- CuPdSe2 (space group Pmna): r2SCAN magnetic moment per atom 0.00 μB per atom
- HgFeF5 (space group Immm): r²SCAN+U magnetic moment per atom 0.00 μB per atom
- Tl2MnFe2S5 (space group Imm2): r2SCAN magnetic moment per atom 0.00 μB per atom
- Ba2MnTiO6 (space group R-3m): r2SCAN magnetic moment per atom 0.00 μB per atom
- TiTa4N5 (space group R-3m): r2SCAN (remark: the magnetic order is undecided) magnetic moment per atom 0.08 μB per atom
- chalcopyrite CuInS2 (space group I-42d): r2SCAN magnetic moment per atom 0.00 μB per atom
- Y2NHCl2 (space group Ibam): PBE magnetic moment per atom 0.00 μB per atom
- Pd2BeAl (space group P2_1): r2SCAN magnetic moment per atom 0.00 μB per atom
- Co5H (space group C222_1): r2SCAN magnetic moment per atom 1.43 μB per atom
- KPdCrF6 (space group Cc): r²SCAN+U magnetic moment per atom 0.00 μB per atom
- Sc2Co6Zn11 (space group Cm): PBEsol magnetic moment per atom 0.31 μB per atom
- delafossite CuAlO2 (space group R-3m): r²SCAN+rVV10 magnetic moment per atom 0.00 μB per atom